Crystal, Symmetry, Theory, Formation enthalpy [eV per atom]
La17Se24, "I-4, tetragonal", DFT (r2SCAN), -2.32
LaSb3O14P2, "R-3m, rhombohedral", r2SCAN+rVV10, -2.22
In4Zr5, "I4/mmm, tetragonal", DFT (r2SCAN), -0.38
NaBa2AlO4, P213, DFT (r2SCAN), -2.70
RbAlTe2, C2/c, r2SCAN+rVV10, -0.97
AuSr16Tl15Br32Cl16, "P2, monoclinic", r2SCAN+rVV10, -1.92
Li2AgSc3S6, P31m, DFT (r2SCAN), -1.80
Sn2PtSe2, "Pca21, orthorhombic", r2SCAN+rVV10, -0.52
Na2SrGeSb2P6O24, "C2/m, monoclinic", DFT (r2SCAN), -2.27
TcMo3Sc17O35F, "P1, triclinic", DFT (r2SCAN), -3.39
CoAlO3, C2/m, DFT (r2SCAN), -2.23
K3BaC4N5O3, "P1, triclinic", DFT (r2SCAN), -1.02